First-principles data

| crystal | symmetry | case | functional | remark | result |
|---|---|---|---|---|---|
| amorphous In-Ga-Zn-O (In:Ga:Zn = 5:1:3) | - | Zn atom (bonded to 4 O; 3.64 Å from the defect) at an O vacancy holding one H (charge -1; as H on metal; the missing O was bonded to 3 In and 1 Zn; nearest metals In at 1.9 Å, Zn at 2.3 Å, In at 2.3 Å, In at 2.5 Å and In at 3.7 Å) | LAK on r2SCAN geometries | such values missed their lab check; a learned potential made the glass; it may ionize in a larger cell; metals trap two of the electrons, and in HSE06 such forms are almost never as stable as charge +1 | QCC C_Q for Zn-67 21.8 MHz |
| amorphous SiO2 with 4.1 OH per nm² | - | C atom (bonded to 3 H and In; C-In 2.16 Å) of intact adsorbed InMe3, coverage 0.69 per nm² | PBEsol ΔSCF on r2SCAN+rVV10 geometries | not checked against measurements; one small patch, and a learned potential made the glass; the surface is metastable, as it has a lower form | C 1s core-electron binding energy shift (ΔCEBE) from C attached to 3 H and one In in gaseous Me3In -0.74 eV |
| aqueous cleavage of the Si-Si bond of Si(OSiH3)2(SiH3)-SiH3 (a cluster model of silicon under its native oxide) by HF | - | 1 M etchant, 3 more waters treated explicitly, associative channel | LC-ωPBE-D3(BJ)/SMD//B3LYP-D4 | this method missed its lab check; the change with temperature is unreliable | log10 k (Eyring, per bond, k in s⁻¹, 80 °C, 1 M etchant) -2.2 |
| Ta2Si | #140 | antisite Si on the Ta sublattice (Si_Ta) | RPBE + dilute-defect thermodynamics with r2SCAN vibrations | not checked against measurements | log₁₀ of the thermal-equilibrium defect concentration per lattice site at 400 °C at exact stoichiometry -16.8; base-10 logarithm of the equilibrium number of defects per lattice site at 400 °C in off-stoichiometric material with 0.2 at.% excess silicon -2.7; base-10 logarithm of the equilibrium number of defects per lattice site at 400 °C in off-stoichiometric material with 0.2 at.% excess tantalum -36.6 |
| SiF adlayer on the Si-terminated PtSi(011) surface (axes b < a < c) | - | simulation cell of 1.58 nm² in the surface plane | rev-vdW-DF2 | lies above a mixture of thinner and denser layers in rev-vdW-DF2 | Φ at 5.1 adsorbates per nm² 5.73 eV; average Bader charge per adsorbate at a coverage of 5.1 nm⁻² 0.25 e |
| hydroxylated monoclinic ZrO2(-111), with 4.5 bridging OH per nm² | - | reaction O-H* + O-Zr(NEtMe)3* → (O)2Zr(NEtMe)2* + HNEtMe (later ligand exchange; following O-H* + Zr(NEtMe)4 → O-Zr(NEtMe)3* + HNEtMe; the grafted Zr is bonded to two O of the surface), 1.33 nm² cell | rev-vdW-DF2//r2SCAN+rVV10 | r2SCAN+rVV10 missed its lab check on barriers | E_act 1.03 eV; Eb,rev referenced to the adsorbed products 0.58 eV |
| cubic BAs | #216 | Mo interstitial (Mo_i) | r2SCAN with HSE06 band edges | a lower state may be missing | lowest stable charge state 0.00 e |
| gas-phase dissociative electron attachment e⁻ + HfPhCl3 → HfPhCl2 + Cl⁻ | - | - | ωB97M-V//ωB97X-D3(BJ) | not checked against measurements | Eth (thermochemical, 0 K) 1.81 eV |
| galena (PbS) | #225 | Sn incorporated on the Pb sublattice (Sn_Pb) | DFT-HSE06 | a charge may not be stable; this method missed its lab check | most positive stable charge state 2 e; lowest stable charge state 0.00 e |
| wurtzite-structure AlN with 8.33% of its cation sites occupied by Sc | - | +1% biaxially strained (0001) film, disorder represented by a single Al44Sc4N48 SQS, concerted polarization flip through the flat-layered hexagonal structure | r2SCAN+rVV10 | not checked against measurements | energy barrier to polarisation reversal, ΔEb 304.0 meV per formula unit; reaction energy of polarization switching, E_final − E_initial, without dopant rearrangement 0.0 meV per formula unit |
| otherwise H-covered Si(001)-2×1 | - | band of the rock of SiH3 bonded to Si (2 modes per cell) at the reacting site after the step Si2H6(g) → Si2H5* + H* (at the two atoms of one dimer (bare Si and bare Si)), 2.4 nm² cell | r2SCAN+rVV10 | the product may have lower forms | intensity-weighted band centre (harmonic) 508 cm⁻¹; harmonic wavenumber after deuteration (H → D) 416 cm⁻¹ |
| t-PbTiO3(001) (space group P4mm) between Rh-terminated RhAl(001) electrodes in short circuit | - | 16 cation planes thick, ending in TiO2 below and PbO above, CsCl-type RhAl strained to fit the film, abrupt single-domain model, polarized toward the top interface | PBEsol with a finer k-mesh on r2SCAN+rVV10 geometries | the same calculation in HSE06 missed its lab check; the electrode is strained by up to 7.8% | Φn (P pointing away from the interface) 0.83 eV; conduction-band offset from the electrode Fermi level (P toward the interface) 0.55 eV; hole barrier Φh at the interface with negative bound polarization charge 0.85 eV; p-type Schottky barrier with polarisation pointing towards the interface 1.14 eV |
| gaseous InCl(NH2)2⁺ | - | doublet, cation of: diamidochloroindium | ωB97X-D3(BJ) | - | Hirshfeld partial charge on indium 0.86 e; Hirshfeld partial charge on chlorine -0.13 e; min. Hirshfeld charge, single NH2 ligand -0.07 e; highest net Hirshfeld charge of any amide (NH2) ligand 0.34 e; Hirshfeld ρs(In) 0.03; Hirshfeld ρs(Cl) 0.00 |
| Al-terminated Al3Ti(110) with an adlayer of Al(CH3) | - | simulation cell of 1.4 nm² in the surface plane | rev-vdW-DF2 | - | Φ at 5.7 adsorbates per nm² 4.36 eV; average Bader charge per adsorbate at a coverage of 5.7 nm⁻² 0.02 e; Φ at 8.6 adsorbates per nm² 4.67 eV; average Bader charge per adsorbate at a coverage of 8.6 nm⁻² 0.02 e; Φ at 10.0 adsorbates per nm² 4.14 eV; average Bader charge per adsorbate at a coverage of 10.0 nm⁻² -0.03 e |
| atomic Cl on B-precovered Ru(0001) (23.6 B/nm²) | - | simulation cell of 1.02 nm² in the surface plane | RPBE//rev-vdW-DF2 | the same calculation in rev-vdW-DF2 missed its lab check on clean surfaces; the surface itself rearranges; the layer has a lower arrangement that the search missed; the search may have missed a lower arrangement of the layer | adsorption energy E_ads (negative = bound) -3.06 eV; adsorption energy difference from the bare surface (positive if weaker) 0.33 eV |
| gaseous Mg(SiH3)2 | - | name: bis(silyl)magnesium | ωB97M-V//ωB97X-D3(BJ) | not checked against measurements | vertical IE 8.48 eV; IE_ad 7.97 eV; electron affinity at the fixed neutral geometry 0.02 eV; EA (adiabatic) 0.71 eV; VDE (anion) 1.31 eV |
| gas-phase reaction Zn(CF3)Cl → Zn(CF3) + Cl | - | - | PBE0-D3(BJ) | - | d_reactant(Zn-Cl), leaving ligand 2.070 Å; summed Wiberg-Mayer bond order to the departing ligand 0.46; relaxed stretching force constant of the bond being broken 266 N/m; total Bader charge of the departing ligand in the reactant complex -0.57 e; electronic bond dissociation energy without fragment relaxation 443 kJ mol⁻¹ |
| monoclinic HfO2 | - | Sc incorporated on the Hf sublattice (Sc_Hf), charge 0, spin 1/2, about C1 symmetry, nucleus: Sc with 7 O at 2.05 to 2.33 Å, part of the defect, 2.19 Å from the atom with the most spin | r2SCAN on HSE06 geometries | transition-metal guests' couplings missed their lab check; a lower, rearranged state exists | scandium-45 isotropic hyperfine constant -13.5 MHz; axial anisotropic part b of the scandium-45 hyperfine tensor (A∥ = a + 2b) -0.29 MHz |
| H abstraction from adsorbed SiHOC(CH3)(CHC(CH3)(O)), giving SiOC(CH3)(CHC(CH3)(O))* + H*, on Rh(111) | - | - | optB88-vdW//rev-vdW-DF2 | the same calculation in rev-vdW-DF2 missed its lab check | activation energy (Ea) relative to the adsorbed reactant state 0.28 eV |
| gaseous Ru(EtCp)Me(CO)2 | - | name: dicarbonyl(ethylcyclopentadienyl)(methyl)ruthenium | r2SCAN-D4//ωB97X-D3(BJ) | not checked against measurements | vertical IE 7.96 eV; IE_ad 7.63 eV; EA (adiabatic) 0.33 eV; VDE (anion) 1.09 eV |
| MoOBr2 adsorbed on Si-terminated tetragonal MoSi2(112) | - | - | RPBE//rev-vdW-DF2 | the same calculation in rev-vdW-DF2 missed its lab check on binding energies; some starts fell apart, so it may be short-lived | harmonic Gibbs free energy of adsorption at 10 Pa and 200 °C -1.21 eV; harmonic Gibbs free energy of adsorption at 10 Pa and 300 °C -0.90 eV; harmonic Gibbs free energy of adsorption at 10 Pa and 400 °C -0.60 eV |
| BH* dissociation into B* and H* on F-covered Mo(110) (10.7 F atoms nm⁻²) | - | simulation cell of 1.12 nm² in the surface plane | optB88-vdW//rev-vdW-DF2 | the same calculation in rev-vdW-DF2 missed its lab check on clean surfaces' barriers; the layer rearranges into a higher form than its reference, and a lower one may exist; the layer has a lower arrangement that the search missed; the barrier may be too high, as the path starts above the reactants' lowest state | activation energy (Ea) relative to the adsorbed reactant state 0.78 eV |
| pair of neutral Ga and I atoms in vacuum | - | most stable electronic state found within the spin-unrestricted approach | scalar-relativistic r2SCAN | - | net unpaired electron count at an internuclear distance of 0.3 Å 0.00; net unpaired electron count at an internuclear distance of 0.35 Å 0.00; net unpaired electron count at an internuclear distance of 0.4 Å 2; net unpaired electron count at an internuclear distance of 0.45 Å 4; net unpaired electron count at an internuclear distance of 0.5 Å 4; net unpaired electron count at an internuclear distance of 0.7 Å 0.00 |
| gaseous Ru(CO)4(NMe3) | - | name: tetracarbonyl(trimethylamine)ruthenium | B2GP-PLYP-D3(BJ)//ωB97X-D3(BJ) | not checked against measurements | vertical IE 7.88 eV; IE_ad 6.95 eV; EA (adiabatic, anion made up of loosely associated fragments) 1.01 eV; VDE (anion optimizes to a loose complex of fragments) 2.63 eV |
| gas-phase DEA process e⁻ + Ir(PF3) → Ir + PF3⁻ | - | - | CCSD(T)//ωB97X-D3(BJ) | not checked against measurements; includes a large, rough spin-orbit shift | Eth (thermochemical, 0 K) 3.11 eV |
| gas-phase dissociation Ru(EtCp)(CO)2 → Ru(EtCp)(CO) + CO | - | - | B2GP-PLYP-D3(BJ)//ωB97X-D3(BJ) | not checked against measurements | bond cleavage energy at 0 K 2.49 eV |
| polar orthorhombic (Pca21) ZrO2 with Er on 12.5% of the cation sites and compensating vacancies on 3.12% of the O sites | - | unstressed, disorder represented by a single Zr28Er4O62 quasirandom cell | DFT (LDA) | a more distorted form of the stress-free polar phase is lower | average clamped static dielectric constant 26.3; static dielectric constant along the long a axis at fixed strain 20.5; κ along b (static, fixed strain) 25.2; clamped static relative permittivity along the polar axis c 33.3 |
| Ti-site-substituted SrTiO3 in the perovskite structure (1 Zr per 4 f.u.) | - | coherently strained (111) film, biaxial ε∥ = -2%, P1 symmetry | DFT-PBEsol | not checked against measurements; for one orientation of the dopants | softest optical mode frequency at Γ (20 atoms per cell, LO-TO splitting not included) 53 cm⁻¹; frequency of the hardest optical Γ mode in the 20-atom cell with no LO-TO correction 839 cm⁻¹ |
| Ga-substituted SiGe (F-43m, 3.7% Ga occupancy on the Si site, 8.7×10²⁰ cm⁻³) | - | atomically ordered alloy, neutral dopants on a regular lattice, r2SCAN cell of the dopant-free crystal, SOC off | LAK on r2SCAN geometries | not checked against measurements | distance of EF below the VB edge (undoped host, equal number of holes, jellium countercharge) 0.320 eV |
| the aqueous cleavage of the Ge-Si bond of Ge(OH)2F-SiH3 (a cluster model of SiGe) by HF | - | 3 further explicit waters, etchant at 1 mol/L, associative path | ωB97M-V/SMD//B3LYP-D4 | this method missed its lab check | free energy of the pre-reaction complex with respect to the isolated reactants at 25 °C 22.9 kJ mol⁻¹; free energy of TS1 with respect to the isolated reactants at 25 °C (Ge–F formation with 2 H transfers) 28.1 kJ mol⁻¹; Gibbs free energy change for forming the intermediate adduct from the separated reactants at 25 °C 22.1 kJ mol⁻¹; G_rel of transition state 2 (H transfer and Ge–Si bond rupture, 25 °C, zero at the isolated reactants) 192.2 kJ mol⁻¹; product-complex free energy at 25 °C, referenced to the free reactants 2.0 kJ mol⁻¹ |
| a-Si3N4 with 4.3 NH2 sites and 4.3 NH sites per nm² of surface | - | surface N atom (bonded to N and 3 Si; 2.5 Å below the adsorbate-free surface's top heavy atom) beside reacted XeF2 (split into Xe (with no bond to the surface) and 2 × F (on Si)), surface coverage 0.86 nm⁻² | r2SCAN+rVV10 | one small patch, and a learned potential made the glass; the surface is metastable, as it has a lower form; other products may be lower | bonded N–N distance 1.47 Å; shortest N–Si bond length 1.84 Å; maximum N–Si bond length 1.95 Å |
| anatase-phase TiO2 with 4 Al substituted for Ti and 2 O atoms removed in a cell of 12 formula units | - | single SQS, zero stress, space group P1, ideal anatase axes with a ≤ b, single domain at 0 K and constant strain | DFT-PBEsol | the same calculation in r2SCAN+rVV10 missed its lab check | lowest principal static k-value 13.7; principal static dielectric constant ε2 (ε1 ≤ ε2 ≤ ε3) 15.5; highest principal value of the static permittivity tensor 18.8 |